First-principles data

Crystal	Case	Functional	Mean Bader charge on Mg atoms [e]	Mean Bader charge on Hf atoms [e]	Mean Bader charge on Zr atoms [e]	Mean Bader charge on O atoms [e]
P21/c monoclinic phase of Hf$_{0.75}$Zr$_{0.25}$O$_2$ with Mg dopants at 3.12% of cation sites and charge-neutralizing O vacancies at 1.56% of sites	stress-free, one quasi-random Hf23Zr8MgO63 cell	r²SCAN+rVV10	1.77	2.72	2.68	-1.36